First-principles data

Task: estimate the r2SCAN+rVV10 result for a chalcopyrite CdSnAs$_{2}$(103) slab (I$\bar{4}$2d, No. 122).
Answer: surface energy 0.72 J/m²

Task: estimate the r2SCAN result for a ZrPtGe(110) slab (F$\bar{4}$3m, No. 216).
Answer: surface energy 2.08 J/m²

Task: estimate the r2SCAN result for a Rb$_{3}$Sc(BO$_{3}$)$_{2}$(110) slab (Fd$\bar{3}$m, No. 227).
Answer: surface energy 0.49 J/m²

Task: estimate the r2SCAN result for the (118) surface of Zr2Si3 (I-4m2).
Answer: surface energy 1.62 J/m²

Task: estimate the r2SCAN+rVV10 result for a WC-type ZrTe(11$\bar{2}$0) slab.
Answer: surface energy 1.34 J/m²

Q: What does r2SCAN+U give for the (112) surface of NiAlBO4 (Pnma)?
A: The surface energy is 1.59 J/m².

Task: estimate the r2SCAN result for a NaNbO$_{2}$(10$\bar{1}$0) slab (P6$_{3}$/mmc, No. 194).
Answer: surface energy 1.62 J/m²

Q: What does r2SCAN give for a Mn$_{2}$GaCr$_{3}$Se$_{8}$(0001) slab (R$\bar{3}$m, No. 166)?
A: The surface energy is 0.55 J/m².

Q: What does r2SCAN+rVV10 give for a NbO$_{2}$(010) slab (P2$_{1}$/c, No. 14)?
A: The surface energy is 1.40 J/m².

Task: estimate the r2SCAN+rVV10 result for an InAl$_{4}$As$_{5}$(101) slab (P2$_{1}$, No. 4).
Answer: surface energy 0.98 J/m²

Task: estimate the r2SCAN+rVV10 result for an InGeTe$_{2}$(11$\bar{2}$6) slab (R$\bar{3}$m, No. 166).
Answer: surface energy 0.40 J/m²

Q: What does r2SCAN+rVV10 give for a Li$_{4}$Pd$_{2}$GeTe(001) slab (P$\bar{4}$m2, No. 115)?
A: The surface energy is 0.68 J/m².

Q: What does r2SCAN give for a MnSiB(101) slab (I4mm, No. 107) (without spin polarization) (remark: may be polar)?
A: The surface energy is 2.85 J/m².

Task: estimate the r2SCAN+U result for a Mn$_{2}$Sb$_{2}$O$_{7}$(10$\bar{1}$0) slab (P3$_{1}$, No. 144) (remark: perhaps lowered by a distortion).
Answer: surface energy 1.20 J/m²

Q: What does r2SCAN give for a Hf$_{3}$TiPt$_{4}$Sn$_{4}$(111) slab (P$\bar{4}$3m, No. 215)?
A: The surface energy is 1.72 J/m².

Task: estimate the r2SCAN result for a Fe$_{7}$Ga$_{5}$Al$_{19}$(10$\bar{1}$1) slab (R3, No. 146) (without spin polarization).
Answer: surface energy 1.50 J/m²

Task: estimate the r2SCAN result for a half-Heusler LuNiSb(100) slab (without spin polarization).
Answer: surface energy 1.45 J/m²

Q: What does r2SCAN give for an A-type La$_{2}$O$_{3}$(0001) slab?
A: The surface energy is 0.80 J/m².

Q: What does r2SCAN+rVV10 give for a Zn$_{3}$TeS$_{2}$(100) slab (Cmc2$_{1}$, No. 36)?
A: The surface energy is 0.50 J/m².

Task: estimate the r2SCAN+rVV10 result for a CdTeO$_{3}$(001) slab (Pbca, No. 61).
Answer: surface energy 0.60 J/m²

Task: estimate the r2SCAN+rVV10 result for a TlCdAsSe$_{3}$(120) slab (Pmn2$_{1}$, No. 31).
Answer: surface energy 0.38 J/m²

Q: What does r2SCAN give for a LiBC(0001) slab (P6$_{3}$/mmc, No. 194) (remark: may be polar)?
A: The surface energy is 2.09 J/m².

Task: estimate the r2SCAN result for the (311) surface of KBaNb2O6 (Fm-3m).
Answer: surface energy 1.22 J/m²

Q: What does PBEsol give for a La$_{5}$CuBi$_{3}$(10$\bar{1}$0) slab (P6$_{3}$/mcm, No. 193)?
A: The surface energy is 0.79 J/m².

Task: estimate the r2SCAN+rVV10 result for an AgGe$_{2}$P$_{3}$(001) slab (Cmc2$_{1}$, No. 36) (remark: may be polar).
Answer: surface energy 0.73 J/m²

Task: estimate the r2SCAN+rVV10 result for an AlVS$_{4}$(110) slab (I222, No. 23).
Answer: surface energy 0.14 J/m²

Q: What does r2SCAN+rVV10 give for a BeSiS$_{3}$(001) slab (C222, No. 21)?
A: The surface energy is 0.48 J/m².

Task: estimate the r2SCAN result for the (021) surface of HfZrN (Cmmm).
Answer: surface energy 2.08 J/m²

Q: What does r2SCAN+rVV10 give for a TlSbSeS(110) slab (P$\bar{1}$, No. 2)?
A: The surface energy is 0.31 J/m².

Q: What does r2SCAN give for a V$_{2}$SiO$_{5}$(101) slab (Fddd, No. 70)?
A: The surface energy is 1.49 J/m².

Task: estimate the r2SCAN result for a ScMgRuSb(100) slab (F$\bar{4}$3m, No. 216).
Answer: surface energy 0.68 J/m²

Q: What does r2SCAN+rVV10 give for a Bi$_{14}$O$_{14}$(TeO$_{3}$)$_{4}$Te$_{3}$(100) slab (Fmm2, No. 42)?
A: The surface energy is 0.30 J/m².